Simulation summary

Q: What does PBEsol on HSE06 geometries give for magnesium substituting for silicon adjacent to nitrogen substituting for carbon in 4H-SiC (P6_3mc, No. 186) (4H polytype, charge +1, spin 1, on the hexagonal site of C and the quasi-cubic site of Si, about Cs symmetry, nucleus: Si with 4 C at 1.85 to 1.88 Å, 1.85 Å from the atom with the most spin, mean of 2 alike, the higher in isotropic coupling's size of 2 such)?
A: The net spin within the atom's Voronoi cell is 0.005 electrons.